First-principles data

## tetragonal pentatungsten trisilicide
r2SCAN results
shear modulus: 137 GPa
Young's modulus: 354 GPa

## Mg2ZnS3 [Cc, No. 9]
r²SCAN with independent particles and HSE06's gap results
Abbe number: 23.0
spread of the onset of absorption between polarisations: 0.02 eV
electronic permittivity by independent particles: 4.28
limiting solar efficiency of a film 500 nm thick: 0.0 %
absorption coefficient at 589 nm: 0.00 per μm